Calculated properties

With GGA-PBEsol, we obtain for Ge3Si11 (#44) (at 6 GPa) (remark: doubtful: the gap is so narrow that the bands may be inverted) a me* of 0.28 mₑ.
With GGA-PBEsol, we obtain for Br6CdCs2Pb (#225) (+2% biaxial strain in the (001) plane) a me* of 0.26 mₑ.
Calculations on MgSe3Zn2 (#44) with mBJ yield a me* of 0.22 mₑ.
With r²SCAN, we obtain for Na2O4S-V (+1.5% biaxial strain in the (001) plane) a me* of 0.53 mₑ.